Simulation summary

| formula | case | functional | remark | core-level C 1s binding-energy shift (relative to C bonded to H, N and C in gaseous pyrrole) [eV] | initial-state part of the C 1s shift (relative to C bonded to H, N and C in gaseous pyrrole) [eV] | final-state (screening) part of the C 1s shift (relative to C bonded to H, N and C in gaseous pyrrole) [eV] |
|---|---|---|---|---|---|---|
| hydroxylated monoclinic ZrO2(-111) surface (4.5 bridging OH/nm²) | C atom (bonded to H, N and C, and to Zr of the surface) of intact adsorbed pyrrole, surface coverage 0.75 nm⁻² | r²SCAN ΔSCF on r²SCAN+rVV10 geometries | not checked against measurements | -1.00 | 0.29 | -1.29 |